Crystal, System, Theory, Remark, Quadrupolar coupling C_Q(²H) [MHz], Asymmetry parameter of the nuclear quadrupole interaction
low-density amorphous InGaZnO4 (5.24 g/cm³), "H atom (of a hydroxyl; nearest O at 0.988 and 1.91 Å; its O has Zn at 2.01 Å (which has 4 O), Zn at 2.10 Å (4 O), Zn at 2.19 Å (4 O)) at interstitial H (charge -1; as a hydroxyl; nearest metals Zn at 2.4 Å, Zn at 2.5 Å, Zn at 2.6 Å, In at 3.1 Å and Ga at 3.3 Å)", LAK on r²SCAN geometries, "such values missed their lab check, which had only other elements; a learned potential made the glass; metals trap two of the electrons, and in HSE06 such forms are almost never as stable as charge +1; includes a lasting rearrangement of the glass", 0.229, 0.06